First-principles data

| Crystal | Symmetry | Case | Method | Remark | Result |
|---|---|---|---|---|---|
| Rb2 Se2 Te1 | #9 | V_Rb^{0} defect (7-fold site), simulation box of 30 atoms | PBEsol | doubtful | cell spin magnetic moment 0.009 μB; largest local spin magnetic moment μ_spin 0.001 μB |
| Nb1 Rh1(110) surface | #51 | slab thickness = 3.7 Å | HSEsol | - | density of states within about 0.2 eV of the Fermi energy 0.495 states/eV per atom |